{"compound": "AgCu₄Zn₅", "space_group": "P4/mmm", "system": "(110) surface plane, 6.0 Å film", "method": "SG4", "work function φ [eV]": 4.5}
{"compound": "PbGaF5", "space_group": "C2/c", "method": "DFT (PBEsol)", "mean Pb–neighbor distance (7 nearest neighbors) [Å]": 2.490}
{"compound": "D019 Ti₃In", "space_group": "P6₃/mmc", "system": "tungsten incorporated on the titanium sublattice (WTi), 1 in 18", "method": "r2SCAN+SOC", "DOS near EF (about ±0.4 eV) [states/eV per atom]": 1.100}
{"compound": "Mg₈Ag₂In", "space_group": "Imm2", "system": "(010) surface plane, 21.3 Å film", "method": "v2-sregTM", "DOS near EF (about ±0.2 eV) [states/eV per atom]": 0.373}
{"compound": "LiCN₄H₂O", "space_group": "P-1", "system": "2D sheet, 1 layer", "method": "HSE06+D3", "computed band gap [eV]": 5.6}
{"compound": "Pd₃ZnIn₂", "space_group": "P4/mmm", "system": "(101) surface plane, 12.0 Å film", "method": "r2SCAN meta-GGA", "work function φ [eV]": 4.3}
{"compound": "RhIn₂", "space_group": "Fm-3m", "system": "(111) surface plane, 10.9 Å film", "method": "DFT-LDA", "remark": "doubtful", "DOS near EF (about ±0.2 eV) [states/eV per atom]": 0.507}
{"compound": "TiCo", "space_group": "Pnma", "system": "(100) surface plane, 5.2 Å film", "method": "HSE06 hybrid DFT", "work function φ [eV]": 3.4}